bare tungsten(110), reaction Mo(PhEt)2 → C16H19Mo* + H* (by C-H scission; Mo(PhEt)2 = bis(ethylbenzene)molybdenum) at a full inhibitor layer of aniline (bound by aniline → C6H6N* + ½ H2; 2.7 per nm²), less one molecule per cell,, in-plane cell area 1.48 nm², pressure of the gas 10 Pa
functional: transition-state theory on rev-vdW-DF2//r2SCAN+rVV10
remark: not checked against measurements; with estimated vibrations
log10 of the backward rate constant (s⁻¹) at 250 °C: 4.4

bare Cu(111), reaction MoO2Cl2 → MoO2Cl* + Cl* at a full inhibitor layer of acetic acid (bound by AcOH → C2H3O2* + ½ H2; 6.7 per nm²), less one molecule per cell,, 1.48 nm² cell, gas at 10 Pa
functional: transition-state theory on optB88-vdW//r2SCAN+rVV10
remark: not checked against measurements; from a constrained structure, not a true saddle; the inhibitors move aside, over an unknown barrier; the top is only an upper limit; the top may be a constrained point on the way into the layer; with estimated vibrations
log10 of the backward rate constant (s⁻¹) at 400 °C: 7.4